First-principles data

crystal  space group  method  ΔE<sub>f</sub> [eV per atom]
Sc2ZrTe4  C2/m  r2SCAN+rVV10  -1.31
PdCrTaO<sub>6</sub>  P4<sub>2</sub>nm  r2SCAN+U  -2.09
TaFeRu<sub>2</sub>  P4/mmm  r2SCAN meta-GGA  -0.29
Y<sub>3</sub>InTe  P2<sub>1</sub>/m  r2SCAN+rVV10  -0.85
NiCrTe<sub>4</sub>  C2/m  r2SCAN+rVV10  -0.28
Ca2ErUO6  R3  r2SCAN+U  -3.63
Mg<sub>7</sub>(HPO<sub>4</sub>)<sub>4</sub>(PO<sub>4</sub>)<sub>2</sub>  P-1  r2SCAN meta-GGA  -2.56
HfZrBiAs  P-3m1  r2SCAN meta-GGA  -0.85
ZrTiW  Imma  r2SCAN meta-GGA  0.02
Cs<sub>5</sub>SbS<sub>4</sub>Br<sub>2</sub>  Amm2  r2SCAN+rVV10  -1.37
EuCO<sub>2</sub>Cl  C2/m  r2SCAN meta-GGA  -2.21
Ag<sub>2</sub>Zn<sub>2</sub>Sn  P4/mbm  r2SCAN meta-GGA  0.10
Ca4Rh  I41/amd  r2SCAN meta-GGA  -0.25
Pd<sub>6</sub>AuGa<sub>2</sub>  Fmmm  r2SCAN meta-GGA  -0.41
BaLaMg<sub>6</sub>  Amm2  r2SCAN meta-GGA  0.00
AmBr2  Pnma  r2SCAN+rVV10  -2.07